When a Si dangling bond (backed by three N) with added H near the interface of Si3N4 on the polar faces of Al0.25Ga0.75N (1.0 Å into the amorphous Si3N4 from interface 2, the N face, (000-1), of Al0.25Ga0.75N against Si3N4) is calculated with r2SCAN meta-GGA (remark: one site in one model; shallow levels aren't counted; a lower structure may be missing; a form with H as a separate proton is probably lower), the stable charge across the gap of Al0.25Ga0.75N is 0.00 e.